Computed values

crystal & symmetry & method & total magnetic moment per atom [Bohr magnetons per atom] \\
\hline
Al6Ge5 & R-3c & r2SCAN & 0.00 \\